Calculated properties

When Gd2GeCl2 [P-3m1] (at 600 K) is calculated with r2SCAN+rVV10, the 50% thermal conductivity accumulation frequency at 100 nm grain size is 56 1/cm and the 90% thermal conductivity accumulation frequency at 100 nm grain size is 115 1/cm.
When spinel Lu2CdSe4 (at a temperature of 600 K) is calculated with r2SCAN+rVV10, the phonon frequency below which 50% of the heat is carried is 24 1/cm and the phonon frequency below which 90% of the heat is carried is 67 1/cm.